PBEsol on rescaled r2SCAN geometries predicts that the bound I–vacancy pair, with the vacancy on the Rh site, in rhodium monosilicide (RhSi) (space group Pnma, No. 62) (remark: not checked against measurements; the lowest interstitial has a host atom off its site, which may take a high barrier to reach; the small cell strains the interstitial, raising its energy) has a base-10 logarithm of the number of vacancies per host atom needed to bind half of the iodine atoms at 100 °C of -40.2, a base-10 logarithm of the number of vacancies per host atom needed to bind half of the iodine atoms at 400 °C of -22.3 and a base-10 logarithm of the number of vacancies per host atom needed to bind half of the iodine atoms at 800 °C of -14.0.

PBEsol on rescaled r2SCAN geometries gives the bound I–vacancy pair, with the vacancy on the Ta site, in tantalum(III) nitride (TaN) (space group P-6m2, No. 187) (remark: not checked against measurements; the small cell strains the interstitial, raising its energy) a base-10 logarithm of the number of vacancies per host atom needed to bind half of the iodine atoms at 100 °C of -147.7, a base-10 logarithm of the number of vacancies per host atom needed to bind half of the iodine atoms at 400 °C of -82.0 and a base-10 logarithm of the number of vacancies per host atom needed to bind half of the iodine atoms at 800 °C of -51.5.

RPBE on rescaled r2SCAN geometries predicts that the bound I–vacancy pair, with the vacancy on the C site, in titanium(IV) carbide (TiC) (space group Fm-3m, No. 225) (remark: not checked against measurements; the small cell strains the interstitial, raising its energy; the small cell strains the trapped impurity, raising its energy) has a base-10 logarithm of the number of vacancies per host atom needed to bind half of the iodine atoms at 100 °C of -43.9, a base-10 logarithm of the number of vacancies per host atom needed to bind half of the iodine atoms at 400 °C of -23.8 and a base-10 logarithm of the number of vacancies per host atom needed to bind half of the iodine atoms at 800 °C of -14.5.

PBEsol on rescaled r2SCAN geometries gives the bound I–vacancy pair, with the vacancy on the Al site, in platinum dialuminide (PtAl2) (space group Fm-3m, No. 225) (remark: not checked against measurements; the lowest interstitial has a host atom off its site, which may take a high barrier to reach; in the undisturbed crystal it would dissolve less, bind to vacancies much more strongly and perhaps move faster) a base-10 logarithm of the number of vacancies per host atom needed to bind half of the iodine atoms at 100 °C of -22.1, a base-10 logarithm of the number of vacancies per host atom needed to bind half of the iodine atoms at 400 °C of -12.0 and a base-10 logarithm of the number of vacancies per host atom needed to bind half of the iodine atoms at 800 °C of -7.3.